beta-silicon nitride in P63/m, #176, point defect Ta_Si
functional: DD-RSH-CAM
remark: this method missed its lab check on levels
full width at half maximum of the emission band at room temperature for hole capture at charge 0: 0.68 eV

rutile titanium dioxide in P42/mnm, #136, point defect Li_i
functional: DD-RSH-CAM
remark: a lower state may be missing; this method missed its lab check on levels
full width at half maximum of the emission band at room temperature for hole capture at charge 0: 0.73 eV

hexagonal boron nitride, point defect As_B
functional: DD-RSH-CAM
remark: a charge may not be stable
emission bandwidth at room temperature for electron capture by a center of charge +1: 0.72 eV

carbon in Fd-3m, #227, point defect K_i
functional: DD-RSH-CAM
remark: the carriers may be the host's own; a lower state may be missing; not converged with the cell's size; this method missed its lab check on levels
full width at half maximum of the emission band at room temperature for hole capture at charge 0: 0.31 eV

zinc-blende ZnSe, point defect Ru_Zn
functional: DD-RSH-CAM
full width at half maximum of the emission band at room temperature for hole capture at charge -1: 0.26 eV

2H-tungsten diselenide, point defect Ni_W
functional: DD-RSH-CAM
remark: this method missed its lab check on levels
emission bandwidth at room temperature for electron capture by a center of charge 0: 0.17 eV

2H-WS2 in P63/mmc, interstitial Fe
functional: HSE06 hybrid DFT
remark: a lower state may be missing; this method missed its lab check on levels
full width at half maximum of the emission band at room temperature for hole capture at charge 0: 0.24 eV

cubic yttrium oxide in Ia-3, #206, point defect Sr_Y, at the 8a Wyckoff position with 6 O nearest neighbours, average distance 2.28 Å
functional: HSE06 hybrid DFT
remark: a lower state may be missing; not checked against measurements
emission bandwidth at room temperature for electron capture by a center of charge 0: 0.68 eV

4H-silicon carbide, point defect Mo_Si, at the 2a Wyckoff position with 4 C nearest neighbours, average distance 1.88 Å
functional: HSE06 hybrid DFT
emission bandwidth at room temperature for electron capture by a center of charge +1: 0.44 eV

alpha-aluminum fluoride in R-3c, #167, point defect Sn_Al
functional: DD-RSH-CAM
remark: a charge may not be stable; this method missed its lab check on levels
full width at half maximum of the emission band at room temperature for hole capture at charge 0: 1.10 eV

B-Nb2O5 in C2/c, Cl on O's site, on the 8f site with 2 Nb neighbours at a mean 1.94 Å
functional: HSE06 hybrid DFT
remark: this method missed its lab check on levels
full width at half maximum of the emission band at room temperature for hole capture at charge 0: 0.63 eV

ordered Hf0.5Zr0.5O2 in P-1, #2, point defect Cr_Zr, atomically ordered alloy
functional: DD-RSH-CAM
remark: this method missed its lab check on levels
full width at half maximum of the emission band at room temperature for hole capture at charge -2: 0.92 eV